Simulation summary

DFT (r2SCAN) run on RuIn₃ (Pnma), (100) facet, 10.9 Å film finished: electron work function = 4.28 eV
WC run on ZnGePAs (Cc), (010) facet, 3.9 Å film finished: computed Eg (direct) = 1.216 eV
DFT (PBEsol) run on Sr2CuP2O8 (C2/m), As substituting for P, 1 in 4 (remark: not the ground state) finished: lattice parameter a = 11.56 Å, length of lattice vector b = 5.115 Å, lattice constant c = 6.608 Å, average distance from the dopant site to its 4 nearest neighbors = 1.699 Å, change in average atomic volume = 2.036 %
AM05 run on AgGaTe2 (I-42d), Se substituting for Ga, 1 in 8 finished: total magnetic moment per cell = 0.962 Bohr magnetons, largest local magnetic moment (spin contribution) = 0.303 Bohr magnetons
DFT (r2SCAN) run on MgZn₃In₄As₄Se₄ (R3m) finished: me* = 0.07 m0
DFT (PBEsol) run on VSn₂ (P6₄22), (0001) facet, 4.9 Å film finished: specific surface energy = 1.05 J/m2
DFT (r2SCAN) run on CrVO4-type PVO4 (Cmcm), neutral P vacancy, 36-atom cell (remark: not the ground state) finished: total magnetic moment per cell = 7 Bohr magnetons, largest local magnetic moment (spin contribution) = 1.307 Bohr magnetons
DFT (PBEsol) run on La₄Zn₂O (I4/mmm), (001) facet, 21.8 Å film finished: specific surface energy = 0.73 J/m2